NbWC2 (P6_3/mmc) by DFT (r2SCAN) → ρ 11.63 g/cm3, decomposition energy ΔE_d (compound minus competing phases) 179 meV per atom, cohesion energy 7.64 eV per atom, DOS at E_F 0.53 per eV per atom
BeZnSi2As4 (P-42c) by DFT (r2SCAN) → ρ 4.43 g/cm3, decomposition energy ΔE_d (compound minus competing phases) 14 meV per atom, cohesion energy 3.53 eV per atom
Sr2IrTaO6 (P21/c) by DFT (r2SCAN) → ρ 8.48 g/cm3, decomposition energy ΔE_d (compound minus competing phases) 10 meV per atom, cohesion energy 6.23 eV per atom
bismuth tetrathiophosphate (BiPS4) (Ibca) by r2SCAN+rVV10 → ρ 4.27 g/cm3, decomposition energy ΔE_d (compound minus competing phases) -29 meV per atom, cohesion energy 3.45 eV per atom; vs experiment: density 4.18 g/cm³ (single crystal, directly measured density)
Ti2V9Se16 (P-1) by DFT (PBEsol) → ρ 6.25 g/cm3, decomposition energy ΔE_d (compound minus competing phases) 12 meV per atom, DOS at E_F 0.43 per eV per atom
Ga8Ge (Fmmm) by r2SCAN+rVV10 → ρ 6.51 g/cm3, decomposition energy ΔE_d (compound minus competing phases) 123 meV per atom, cohesion energy 3.02 eV per atom, DOS at E_F 0.39 per eV per atom
LaFeSi (P4/nmm) by DFT (r2SCAN) → ρ 5.97 g/cm3, decomposition energy ΔE_d (compound minus competing phases) 62 meV per atom, cohesion energy 4.90 eV per atom, DOS at E_F 0.74 per eV per atom
CsBa2Ac8Al7Ti2Ta2O34 (P4/mmm) by DFT (r2SCAN) → ρ 7.96 g/cm3, decomposition energy ΔE_d (compound minus competing phases) -2 meV per atom, cohesion energy 6.71 eV per atom